Hf2SSeTe2 (space group P3m1), As substituting for S, 1 in 4
functional: PBE+D3(BJ)
lattice constant a: 3.771 Å
lattice constant c: 12.60 Å
mean distance from the doped site to its 3 nearest neighbours: 2.615 Å
change in volume per atom: -0.024 %

Pt2SSe2Te (space group #6), neutral H at an interstitial site, vs. pure elements, 24 atoms/cell
functional: PET-OMat-S (machine-learned potential)
remark: doubtful: it includes the strain energy of another functional's geometry
formation energy: 0.77 eV

Y2GeSiO7 (space group #8), neutral Si-on-Ge antisite defect, 55-atom supercell
functional: DFT (PBEsol)
mean outward shift of the defect site's first shell of neighbours: -0.104 Å
largest shift of a host atom: 0.131 Å

Al4TaTi (space group #74), neutral Al vacancy (site 1 of 4), 24-atom supercell
functional: DFT (PBE)
density of states within about 0.4 eV of the Fermi level: 0.497 states/eV per atom

Al3PAs2 (space group Imm2), Sn substituting for Al (next to 2 As and 2 P), 1 in 15
functional: DFT (PBE)
remark: doubtful
substitution energy: 1.78 eV

MgZnO2 (space group P3m1), (11-20) surface, 6.5 Å film
functional: DFT (PBE)
electron affinity: 3.28 eV

Ti3ZrN4 (space group #65), vanadium at the Zr position, 1 out of 4
functional: PET-OMat-S (machine-learned potential)
substitution energy: 1.28 eV

(001) Ni3LiNa2O6 surface (space group #2), t_film = 6.2 Å
functional: DFT (PBEsol)
mean distance to the nearest neighbour: 1.966 Å
distance between the film's outermost nuclei: 4.552 Å
shortest distance between two atoms: 1.866 Å